First-principles data

When Ti2WNi (space group P4/mmm, #123) is calculated with HSE, the average DOS within approximately ±0.2 eV of the Fermi level is 0.631 states/eV per atom and the avg. Fermi velocity v_F is 4.711 10⁵ m/s. When a (11-20)-oriented Pd2AsTe surface (space group P-6m2, #187) (6.0 Å film) is calculated with WC, the average DOS within approximately ±0.2 eV of the Fermi level is 0.508 states/eV per atom. When a (110)-oriented Sc3Zn2Ga surface (space group P4/mmm, #123) (9.3 Å film) is calculated with HSE, the average DOS within approximately ±0.2 eV of the Fermi level is 0.797 states/eV per atom. When a thin (100)-oriented layer of CaPd4In2 (about 8 Å thick (on the ordered crystal's own axes), with Ga for the outermost In) is calculated with EV93 (remark: doubtful), the average DOS within approximately ±0.2 eV of the Fermi level is 0.493 states/eV per atom.